α-cristobalite SiO₂(101) surface with 4.9 single silanol groups per nm², C atom (in C16H41N4Nb; bonded to 2 H, N and C; C-N 1.46 Å, C-C 1.53 Å; one of 5 alike) of reacted Nb(NtBu)(NEt2)3 (turned into C16H41N4Nb (with H2 from the slab, on O)), surface coverage 0.61 nm⁻² by PBEsol ΔSCF on r2SCAN+rVV10 geometries (remark: not checked against measurements; other products may be lower) -> core-level C 1s binding-energy shift (relative to C bonded to 2 H, N and C in gaseous Nb(NtBu)(NEt2)3) 0.71 eV